| Formula | Symmetry | Functional | Mean energy of a set of vacancies [eV] |
|---|---|---|---|
| manganese aluminum (MnAl) | Pmma, #51 | r²SCAN | 1.17 |
| Sr2PtGe | Amm2, #38 | r2SCAN+rVV10 | 1.19 |
| Hf3Ta2Si3 | P6_3/mcm, #193 | r²SCAN | 2.57 |
| Nb10NiSi5 | I422, #97 | r²SCAN | 2.80 |
| V9Mn8Fe2 | R3 | r²SCAN | 2.32 |
| BaZnIn6 | P4/mmm | r²SCAN | 0.34 |
| CrFe3Co4 | R-3m, #166 | r²SCAN | 2.30 |
| VRu3Ir2 | P-62m, #189 | r²SCAN | 2.86 |
| Zr2MoSi2 | P4/mbm, #127 | r²SCAN | 2.90 |
| ScTiGe | P4/nmm | PBEsol | 2.45 |
| WIr2 | Pnma, #62 | r²SCAN | 3.01 |
| Zr5Sn3 | P6_3/mcm, #193 | r²SCAN | 2.28 |
| Zr4Mn3Fe3CoRu | P3m1, #156 | r²SCAN | 2.57 |
| Zr3Nb2MnGe3 | Pmmn, #59 | r²SCAN | 2.47 |
| Co3NiSi8 | I4/mmm, #139 | r²SCAN | 1.96 |
| BaPtSb | P-6m2, #187 | r2SCAN+rVV10 | 1.77 |